Computed values

formula; symmetry; system; observed; method; remark; effective mass of electrons [m_e]
zincblende InP; F-43m; (111) biaxial strain, ε = -1%; unstrained InP (F-43m): electron mass 0.077 m_e (conductivity); PBEsol; -; 0.05
rocksalt BaS; Fm-3m; -; -; r²SCAN; -; 0.43
Li4I3Cl; Pm-3m; -; -; PBE; doubtful; 0.40
zinc-blende SiGe; F-43m; -; -; GLLB-SC; -; 0.27
ZnSiN2; R-3m; (0001) biaxial strain, ε = +0.8%; -; PBE; -; 0.43
TlYTe2; R-3m; in the unit cell of KYTe2; -; PBEsol; -; 0.53
ZrCO4; I4_1/amd; -; -; PBEsol; doubtful; 3.14
M'-YTaO4; P2/c; -; -; PBEsol; -; 1.65
CdCl2-type CdBr2; -; +4.5% [11-20] uniaxial strain; -; r²SCAN+D3(BJ); -; 0.29
NaLi5Sb2; P3m1; -; -; mBJ; -; 0.37
Sc2GaN3; I4/mmm; -; -; PBEsol; -; 0.23
MgZnO2; P-4m2; (100) biaxial strain, ε = +1.6%; -; LDA; -; 0.26
K4Cl3F; Pm-3m; -; -; PBEsol; -; 0.47
BAlN2; P3m1; -; -; PBEsol; -; 0.49
half-Heusler TiNiSn; -; at p = 7.5 GPa; TiNiSn (half-Heusler, F-43m): electron mass 1.9 m_e (polycrystal, 1.3e+19 carriers per cm³, 298 K, density-of-states, derived from Seebeck coefficient and carrier density, minor Ti6Sn5 and Sn phases, Seebeck and Hall); WC; -; 0.73
K4I3Cl; Pm-3m; -; -; PBE; -; 0.37